Simulation summary

DFT-HSE06 predicts that the N–N complex (N_O–N_O) in c-In2O3 (charge +3, spin 1/2, about C1 symmetry, nucleus: In with 5 O at 2.09 to 2.18 Å, 3.58 Å from the atom with the most spin) (remark: the isotropic part lacks core polarization) has an A_iso(¹¹⁵In) of 9.70 MHz and an axial hyperfine parameter b for indium-115 (with A∥ = a + 2b) of 1.74 MHz.
DD-PBE0 on HSE06 geometries gives the Zn–Al complex (Zn_Ga–Al_Ga) in InGaZnO4 (No. 10) (Ga and Zn ordered in rows, charge 0, spin 1/2, about Cs symmetry, nucleus: In with 6 O at 2.15 to 2.27 Å, 3.12 Å from the atom with the most spin) (remark: the isotropic part lacks core polarization) an A_iso(¹¹⁵In) of -12.7 MHz and an axial hyperfine parameter b for indium-115 (with A∥ = a + 2b) of -0.63 MHz.